First-principles data

| Compound | Space group | Case | Method | Energy relative to the unstrained cell [meV/atom] | Mean in-plane stress, positive in tension [GPa] |
|---|---|---|---|---|---|
| MgZn$_{5}$O$_{6}$ | Cm | under biaxial strain of +1.6% in the (001) plane, other dimensions fixed | rigid-ion Morse (force field) | 5.601 | 4.629 |